{"formula": "Al", "sg": "Fm-3m", "case": "cleavage through a sheet of Ta on Al sites in the (111) plane, 3.63 Ta per nm² or 1 per 4 primitive cells of the plane, neutral cell, cut between atomic planes 2.30 Å apart", "xc": "r²SCAN+rVV10 on r²SCAN geometries", "remark": "not checked against measurements", "relaxed work of separation W_sep (both surfaces combined) [J/m2]": 2.46}